Ba2 Bi1 La1 O6 (C2/m) / r²SCAN (remark: has imaginary modes; without LO-TO splitting) / highest zone-center phonon frequency: 646 cm⁻¹